Compound  Space group  System  Theory  Remark  Summed spin population Σρ(Al) [electrons]  Summed spin population Σρ(Ga) [electrons]  Summed spin population Σρ(H) [electrons]  Summed spin population Σρ(O) [electrons]
θ-Al2O3  C2/m  Ga on Al's site next to interstitial H, charge 0, spin 1/2, on the Al site with 4 O at a mean 1.77 Å, about C1 symmetry  r²SCAN on HSE06 geometries  this charge is never the stable one  0.04  0.03  0.51  0.42